First-principles data

Task: estimate the r2SCAN+SOC result for hole-type charge carriers in Ba₃SrSn₂ in Ibam (remark: The undoped crystal's own electrons and holes change the coefficient by 10 μV/K or more up to 10¹⁸ per cm³ at 300 K, up to 10¹⁹ at 600 K and up to 10²⁰ at 900 K, and the second set's often at heavier doping and lower temperature too. Those values hang on the gap, and on giving electrons and holes the same relaxation time. r2SCAN usually makes a gap too narrow).
Answer: thermoelectric power at 600 K and a carrier density of 1e+18 cm⁻³ 4 μV/K

Task: estimate the r2SCAN with HSE06 band edges result for Bᵢ in rutile TiO₂ in P4₂/mnm (growth conditions giving the lowest defect formation energy) (remark: further charges may be stable).
Answer: defect formation enthalpy with the Fermi energy at midgap -3.78 eV

Q: What does r2SCAN give for Ba4Pd2Zn3 in C2/m?
A: The net magnetization is 0.00 μB/atom.

Q: What does HSE06 give for O_As in CuGa₂AsS₂ in I-4m2?
A: The transition level ε(+1/-1) measured from the VBM is 0.52 eV and the transition level ε(+1/-1) measured down from the CBM is 0.64 eV.

Q: What does r2SCAN give for TiCoNiPt in Pmmm?
A: The Ti-site field-gradient asymmetry parameter is 0.03.

Task: estimate the r2SCAN+rVV10 with HSE06 band edges result for R-3m GeSb2Te4(0001) on I41/a CaMoO4(001) (remark: this method missed its lab check).
Answer: CBM of the film relative to the substrate -1.09 eV

Task: estimate the HSE06+SOC result for Ag₂CuSbS₄ in I-42m.
Answer: Seebeck coefficient at zero doping and T = 600 K -324 μV/K and Seebeck coefficient at zero doping and T = 900 K -215 μV/K

Q: What does r2SCAN give for LaIr2Si2 in I4/mmm?
A: The electric field gradient Vzz at Ir is -7.27 ×10²¹ V/m² and the Ir-site field-gradient asymmetry parameter is 0.00.

Q: What does r2SCAN give for RbLi2Ga2(BO3)3 in P2/c (at 300 K)?
A: The median lifetime of phonons carrying heat along the worst-conducting direction is 9.5 ps.

Task: estimate the HSE06 result for Bi_In in zincblende InAs in F-43m (remark: further charges may be stable).
Answer: transition level ε(+2/+1) measured from the VBM 0.16 eV and transition level ε(+2/+1) measured down from the CBM 0.27 eV

Q: What does r2SCAN give for the 193Ir Mössbauer resonance in Zr₃Ir₂Pd in Cmmm?
A: The Ir Mössbauer ΔEQ is -0.73 mm/s, the electric field gradient Vzz at Ir is -4.72 ×10²¹ V/m² and the Ir-site field-gradient asymmetry parameter is 0.14.

Task: estimate the r2SCAN+SOC result for Fe₆O₇F₅ in C2.
Answer: magnetocrystalline anisotropy coefficient 0.16 MJ/m³ and magnetic anisotropy energy (MAE) 0.032 meV per magnetic atom

Q: What does HSE06+SOC give for hole-type charge carriers in AgCu₂SbSe₄ in I-42m?
A: The peak thermoelectric power factor per relaxation time at 300 K for a thermopower magnitude of 100 μV/K or more is 6.9 ×10¹⁰ W/(m K² s) and the peak thermoelectric power factor per relaxation time at 600 K for a thermopower magnitude of 100 μV/K or more is 33 ×10¹⁰ W/(m K² s).

Q: What does r2SCAN give for Mg4Pt2AgAu in R-3m?
A: The electric field gradient Vzz at Au is -0.12 ×10²¹ V/m², the Au-site field-gradient asymmetry parameter is 0.00, the absolute value of the nuclear quadrupole coupling constant of gold is 1.53 MHz and the highest ν_NQR(Au) is 0.764 MHz.

Q: What does r2SCAN+SOC give for Ti₃Fe₂Ag in P4/mmm?
A: The μ_orb of Fe (spins ∥ c) is 0.030 μB and the μ_orb of Fe (spins ∥ a) is 0.030 μB.

Task: estimate the HSE06+SOC result for CaAl2Si2-type BaCd2As2 in P-3m1.
Answer: Seebeck coefficient at zero doping and T = 600 K -435 μV/K and Seebeck coefficient at zero doping and T = 900 K -294 μV/K